First-principles data

A15 W, -2% uniaxial strain along [111] | r²SCAN | strain energy per atom: 6.182 meV/atom | uniaxial stress σ (positive in tension): -5.965 GPa
hexagonal CrSi2 | HSE | computed lowest direct bandgap: 1.645 eV [measured: smallest direct gap = 0.67 eV (optical absorption)]
hexagonal Co7Pt (P-6m2) | GGA-PBEsol | mean atomic volume: 11 A^3/atom
orthorhombic MoO12W3 (Pmmm) | vdW-DF (remark: doubtful: the gap is so narrow that the bands may be inverted) | electron effective mass m*: 0.23 m₀